Simulation summary

| compound | system | method | remark | decadic logarithm of the rate of uptake on H-terminated Si normalised to that on SiO2 (150 °C) | decadic logarithm of the rate of uptake on H-terminated Si normalised to that on SiO2 (250 °C) |
|---|---|---|---|---|---|
| Si(100)-(2×1):H with one H per dimer atom versus amorphous SiO2 with 4.1 OH nm⁻² | initial uptake of tricarbonyl(trimethylenemethane)ruthenium after the inhibitor trimethoxy(propyl)silane (100 Pa; a layer with a one-molecule gap in each cell wherever it stays), precursor pressure at the surface 10 Pa | transition-state theory on ωB97M-V//r2SCAN+rVV10 (no better than guessing on published processes) | r2SCAN+rVV10 missed its lab check on sticking probabilities; first steps on ideal surfaces, not a film's selectivity; one patch of a glass that a learned potential made; the reference surface relaxed to a lower form; the slab has a lower form; this approach missed its lab check on selectivity; uptake on H-terminated Si is rough | -10.5 | -7.1 |